DFT results

| compound | symmetry | system | method | remark | result |
|---|---|---|---|---|---|
| trigonal WMo2 | P-3m1 | +2.4% [0001] uniaxial strain, lateral dimensions fixed | PBE | - | N(E) within ~0.2 eV of EF 0.555 states/eV per atom; ⟨vF⟩ 7.548 10⁵ m/s |
| CaCH2O3Cl | C2/m | +2% biaxial strain in the (001) plane | LDA | - | computed direct gap Eg,dir 3.620 eV |
| MnP-type palladium monosilicide | Pnma | ε_biax = +4.5% in the (010) plane | PBEsol | - | N(E) within ~0.2 eV of EF 0.301 states/eV per atom; E_strain 17.38 meV/atom; average in-plane stress (tensile positive) 4.702 GPa |
| monoclinic Zn2SO4 | P2/c | ε_biax = -1.5% in the (001) plane | PBE+D3(BJ) | - | longest O bond length in the first coordination shell 1.507 Å; (001) out-of-plane strain 1.580 % |
| rhombohedral Ru2Ir2Co | R3m | uniaxial strain ∥ [0001]: +3% | PBEsol | - | unit-cell parameter a 2.650 Å; length of lattice vector c 33.09 Å; density 15.98 g/cc; mean nearest-neighbor separation 2.626 Å; shortest center-to-vertex distance in the Co coordination polyhedron 2.592 Å; longest Co bond length in the first coordination shell 2.653 Å |
| MnFeNi6 | P4/mmm | -0.75% biaxial strain in the (001) plane | SevenNet-0 (machine-learned potential) | - | average volume per atom 11.1 Å3/atom |
| Li2InAl | Fm-3m | - | PBE | - | density 3.688 g/cc; mean nearest-neighbor separation 2.834 Å; unit-cell parameter a 6.545 Å; mean bond length between the In site and its 8 nearest neighbours 2.834 Å |
| tetragonal V4Ag5 | I4/mmm | at the lattice parameters of V4Zn5 | PBE | - | N(E) within ~0.2 eV of EF 0.751 states/eV per atom |
| Sn2CGe | P63mc | - | LAK | doubtful: it includes the strain energy of another functional's geometry | heat of formation 0.70 eV atom⁻¹ |
| cubic LAO | - | (001) plane strained biaxially by +2.4%, remaining dimensions unchanged | r²SCAN+rVV10 | doubtful | directionally averaged hole effective mass (harmonic mean) 0.922 mₑ |
| Pt3NiGe2Si2 | Pm | - | SevenNet-0 (machine-learned potential) | - | bulk elastic modulus 148 GPa |
| orthorhombic MgCdZn2O4 | Amm2 | uniaxial strain ∥ [010]: +1.5% | GW (G₀W₀@PBE) | - | computed band gap 1.58 eV |
| orthorhombic Fe2CoPt3Ni2 | Pmm2 | [001]–[010] shear strain: +4.5% | EAM (force field) | - | E_strain 6.750 meV/atom; τ 3.954 GPa |
| HfPtSSe3 | - | sheet | LDA | doubtful | ionization potential (IP) 5.61 eV |
| hexagonal W3MoS8 | P-6m2 | ε_biax = -1.5% in the (0001) plane | GFN1-xTB (tight binding) | - | E_strain 5.594 meV/atom; average in-plane stress (tensile positive) -3.588 GPa |
| monoclinic Ga4Al2Sb2PN3 | Pm | uniaxial strain ∥ [001]: +1.6% | PBEsol | - | unit-cell parameter a 6.951 Å; b 3.327 Å; length of lattice vector c 9.517 Å; density 4.908 g/cc; mean nearest-neighbor separation 2.086 Å; shortest center-to-vertex distance in the Sb coordination polyhedron 2.553 Å |